Within DFT-PBEsol, Be2ZnSSe2 [Cmc21] is found to have a computed minimum direct band gap of 3.290 eV. Within HISS+SOC, La3RhZn2 [P4/mmm] is found to have a volume per atom of 25.7 A^3/atom. Ga2MoWO8F2 [P-4m2] was studied in DFT-PBEsol, where its conduction-band effective mass equals 1.41 m0. Within r2SCAN+rVV10, Ga2Al2Te3Se3 [Cm] is found to have a directionally averaged hole effective mass (harmonic mean) of 0.560 m0, a GH of 21.28 GPa, a VRH-averaged elastic modulus E of 52.82 GPa and a Poisson's ratio (Voigt–Reuss–Hill average) of 0.241. B4P2AsSb [P3m1] was studied in PET-OMat-S (machine-learned potential), where its formation enthalpy equals 0.01 eV/atom. inverse Heusler Mn2FeAl [F-43m] (on the lattice of Mn2FeGa) was studied in DFT-HSE06, where its net magnetization equals 2.82 μ_B/atom. Within DFT-HSE06, CaPd2PSi [I4mm] is found to have a D(E) averaged from about 0.2 eV below to about 0.2 eV above EF of 0.320 states/eV per atom. Within DFT-PBEsol, HfZn2Sb [I-4m2] is found to have a bulk modulus of 107 GPa.